Calculated properties

| Formula | Symmetry | Case | Functional | Remark | Result |
|---|---|---|---|---|---|
| ordered Mg0.75Zn0.25La | #123 | neutral vacant magnesium site (VMg) (8-fold site), relative to the pure elements, supercell of 32 atoms | r2SCAN+D3(BJ)+SOC | doubtful: it includes the strain energy of another functional's geometry | defect formation energy 1.4 eV |
| Y3WO7 | C2221 | N substituting for O (site 2 of 5), 1 in 28 | vdW-DF2 | doubtful: it includes the strain energy of another functional's geometry | substitution energy 1.9 eV |
| MgPtCuIn | F-43m | (110) surface, 11.2 Å film | DFT-LDA | doubtful: it includes the strain energy of another functional's geometry | surface energy 1.2 J/m2 |
| Rb3O4F | #139 | (100)-oriented surface, 6.1 Å thick layer | r2SCAN+D3(BJ) | doubtful: it includes the strain energy of another functional's geometry | surface energy 0.4 J/m2 |
| Mn2AlO6 | - | (10-10) film, about 8 Å thick (on the ordered crystal's own axes), with Fe for the outermost Mn | EV93 | - | net moment 0.4 μB/atom |
| Nb2Pd | Fmmm | (100) surface, 3.6 Å film | vdW-DF2 | - | density of states within about 0.2 eV of the Fermi level 1.314 states/eV per atom |
| TiNiGe2 | #129 | (100)-oriented surface, 7.4 Å thick layer | HSE06 hybrid DFT | - | work function 4.4 eV |
| Pd8Zn2Se | #123 | neutral vacant selenium site (VSe), 44-site supercell | r2SCAN meta-GGA | - | density of states within about 0.4 eV of the Fermi level 0.729 states/eV per atom |
| cubic Ti2C | - | lanthanum replacing titanium (LaTi), sublattice concentration 1/32 | r2SCAN meta-GGA | - | lattice constant a 8.676 Å; mean distance from the doped site to its 3 nearest neighbours 2.522 Å; change in volume per atom 1.967 % |
| La4SnPbO10 | P2/m | - | DFT (PBEsol) | - | static permittivity 24 |
| NbW2SnS8 | #156 | chromium replacing tungsten (CrW) (site 2 of 2), sublattice concentration 1/6 | HSE06 hybrid DFT | doubtful: the cells may be in different spin or electronic states, so their differences needn't come from the stated change | density of states within about 0.4 eV of the Fermi level 0.101 states/eV per atom; net spin moment of the cell 2.651 μB |
| RuFeIr3 | #12 | - | r2SCAN meta-GGA | - | net moment 0.6 μB/atom |
| HfPd | #63 | - | r2SCAN+SOC | - | density of states within about 0.4 eV of the Fermi level 0.598 states/eV per atom |
| TaNbC2 | I41/amd | (001) surface, 6.7 Å film | PET-OMAD-S (machine-learned potential) | - | surface energy 1.6 J/m2 |
| Mn5NiS8 | #119 | cobalt replacing manganese (CoMn) (6-fold site), sublattice concentration 1/10 | PBEsol+DMFT | - | largest lasting moment of a d shell in the paramagnet 3.680 μB; largest instantaneous moment of a d shell 3.839 μB |
| TiCu2Al | P2/m | - | DFT-LDA | - | density of states within about 0.4 eV of the Fermi level 0.845 states/eV per atom |